When the first intermediate in the aqueous cleavage of the Si-N bond of Si(NH2)F2-N(SiH3)2 (a cluster model of silicon nitride) by HF with H3PO4 (3 further explicit waters, etchant at 1 mol/L, its parts already together, associative path; at this point: adduct) is calculated with B3LYP-D4/C-PCM, the Si–N(leaving group) distance is 1.725 angstrom.
We ran ωB97X-D3(BJ) on the product complex (PC) of the gas-phase silylation reaction Sc(N(CH3)2)3 + Si2H6 → Sc(N(CH3)2)2(SiH3) + SiH3N(CH3)2 (S = 0) and found that its Si-N bond distance (bond that forms during the reaction) is 1.78 angstrom and its Si–N Mayer BO (bond made in the reaction) is 0.87.
We ran B3LYP-D4/C-PCM on the second transition state in the aqueous cleavage of the Si-N bond of Si(OSiH3)(NH2)2-NHSiH3 (a cluster model of silicon oxynitride) by OH⁻ with N(CH3)4⁺ (3 further explicit waters, etchant at 1 mol/L, its parts already together, associative path; at this point: H transfer) and found that its Si–N(leaving group) distance is 1.964 angstrom and its imaginary-mode frequency νi (magnitude) is 1058 cm-1.
When the third saddle point on the path by which H3PO4 cleaves the Si–N bond of the silicon nitride model compound Si(NH2)2(OH)-NHSiH3 in water (3 further explicit waters, etchant at 1 mol/L, associative path; at this point: Si-O forms) is calculated with B3LYP-D4/C-PCM, the Si–N(leaving group) distance is 1.761 angstrom, the imaginary-mode frequency νi (magnitude) is 158 cm-1, the incipient Si–O bond length is 2.273 angstrom and the ∠(incoming group···central atom–leaving group) is 167 °.
We ran B3LYP-D4/C-PCM on the fourth transition state in the aqueous cleavage of the Si-N bond of Si(NH2)2(OH)-NHSiH3 (a cluster model of silicon nitride) by HF with acetic acid (3 further explicit waters, etchant at 1 mol/L, its parts already together, associative path; at this point: H transfer) and found that its Si–N(leaving group) distance is 1.781 angstrom and its imaginary-mode frequency νi (magnitude) is 688 cm-1.
When the first transition state in the aqueous cleavage of the Si-N bond of Si(NHSiH3)(NH2)2-NHSiH3 (a cluster model of silicon nitride) by OH⁻ with N(CH3)4⁺ (3 further explicit waters, etchant at 1 mol/L, its parts already together, associative path; at this point: Si-O forms) is calculated with B3LYP-D4/C-PCM, the Si–N(leaving group) distance is 1.734 angstrom, the imaginary-mode frequency νi (magnitude) is 122 cm-1, the incipient Si–O bond length is 2.538 angstrom and the ∠(incoming group···central atom–leaving group) is 79 °.
We ran B3LYP-D4/C-PCM on the second intermediate of Si–N bond scission in SiF3–N(SiH3)2 (silicon nitride cluster model) by F⁻ in aqueous solution (2 further explicit waters, etchant at 1 mol/L, associative path; at this point: adduct) and found that its Si–N(leaving group) distance is 1.816 angstrom, its length of the new Si-O bond is 1.978 angstrom and its angle between the newly formed bond and the leaving-group bond is 88 °.
When the first transition state for Si-N bond breaking in silicon nitride wet etching (cluster model Si(NH2)(OH)2-NHSiH3, aqueous, H2O attack assisted by NH3) (3 further explicit waters, etchant at 1 mol/L, associative path; at this point: Si-O forms and H transfer) is calculated with B3LYP-D4/C-PCM, the Si–N(leaving group) distance is 1.722 angstrom, the imaginary-mode frequency νi (magnitude) is 146 cm-1, the incipient Si–O bond length is 2.303 angstrom and the ∠(incoming group···central atom–leaving group) is 85 °.
When the fifth transition state in the aqueous cleavage of the Si-N bond of Si(OSiH3)2(NH2)-NHSiH3 (a cluster model of silicon oxynitride) by HF with H3PO4 (3 further explicit waters, etchant at 1 mol/L, its parts already together, associative path; at this point: Si-O forms) is calculated with B3LYP-D4/C-PCM, the Si–N(leaving group) distance is 1.938 angstrom, the imaginary-mode frequency νi (magnitude) is 67 cm-1, the incipient Si–O bond length is 2.867 angstrom and the ∠(incoming group···central atom–leaving group) is 88 °.
When the sixth transition state in the aqueous cleavage of the Si-N bond of SiF3-NHSi(OH)3 (a cluster model of silicon nitride) by water (helped by H3PO4) (3 further explicit waters, etchant at 1 mol/L, associative path; at this point: Si-O breaks) is calculated with B3LYP-D4/C-PCM, the Si–N(leaving group) distance is 1.950 angstrom and the imaginary-mode frequency νi (magnitude) is 33 cm-1.
When the gas-phase reaction Mo(N(CH3)2)4 + cyclo[NHSiH2NHSiH2] → Mo(NHSiH2NHSiH2N(CH3)2)(N(CH3)2)3 (second reactant: a molecular model of a silazane ring of two Si; surface modeled: silicon nitride) is calculated with ωB97X-D3(BJ) (remark: a structure keeps a stray imaginary mode), the d(Si–N) of the reacting bond in the second reactant is 1.73 angstrom, the Si–N Mayer bond order in the second reactant (reacting bond) is 1.05 and the net atomic charge of the reacting Si in reactant 2 by Hirshfeld partitioning is 0.42 e.
When the third transition state for cleavage of the Si–N bond in the SiCN cluster model Si(CH3)2(NH2)-NHSiH3 by H2PO4⁻ in aqueous solution (3 further explicit waters, etchant at 1 mol/L, associative path; at this point: Si-N breaks) is calculated with B3LYP-D4/C-PCM, the Si–N(leaving group) distance is 2.677 angstrom and the imaginary-mode frequency νi (magnitude) is 47 cm-1.